Calculated properties

According to PBEsol, Ba2ZrTaO6 [Fm-3m] has a theoretical density of 7.602 g/cm^3, a mean nearest-neighbor separation of 2.206 Å, a unit cell dimension a of 8.251 Å, a mean interatomic distance between zirconium and its 6 nearest neighbouring atoms of 2.109 Å and a mean interatomic distance between tantalum and its 6 nearest neighbouring atoms of 2.016 Å. At the r2SCAN level, Al₆P₂SbAs₃ [Cm, monoclinic] shows a theoretical density of 3.427 g/cm^3, a mean nearest-neighbor separation of 2.428 Å, a unit cell dimension a of 17.51 Å, a lattice parameter b of 4.025 Å, a lattice constant c of 8.059 Å and an angle β between the conventional lattice vectors a and c of 103.3 deg.